compound & symmetry & case & functional & remark & result \\
\hline
tetragonal BaAg$_{2}$BiAs (barium silver bismuth arsenide) & P4/nmm, #129 & Sr$_{\mathrm{Ba}}$ defect, substituted fraction x = 1/8 & r2SCAN meta-GGA & - & substitution energy 0.38 eV \\
tetragonal Sc$_{2}$TaRh$_{9}$ intermetallic & P4/mmm, #123 & Vac$_{\mathrm{Rh}}^{×}$ defect (site 4 of 4), 48-atom supercell & r2SCAN+SOC & - & DOS near E$_{F}$ (about ±0.4 eV) 0.869 states/eV per atom \\
rhombohedral RuCuZn$_{2}$ intermetallic & R-3m, #166 & (10-10) surface, film 7.7 angstroms in thickness & HSEsol & - & DOS near E$_{F}$ (about ±0.2 eV) 0.396 states/eV per atom \\
Mn2B & I4/mcm & (100) surface, 10.0 Å film & DFT (PBEsol) & doubtful & work function Φ 3.72 eV \\